Computed values

An O atom (bonded to 1 In, 1 Ga and 1 Zn at 1.83 to 2.09 Å) in a-InGaZnO$_4$ (cooling rate 270 K/ps) (quenched structure 8, no defects) was studied in r2SCAN meta-GGA (remark: such values missed their lab check; a learned potential made the glass), where its C_Q (e²qQ/h) of ¹⁷O equals 5.21 MHz and its quadrupole asymmetry parameter η equals 0.28.